Calculated properties

formula; symmetry; method; ρ [g/cc]
Ba12In3O4; Im-3; r2SCAN+rVV10; 5.19
Ba2LuBiO6; R-3; DFT (r2SCAN); 8.09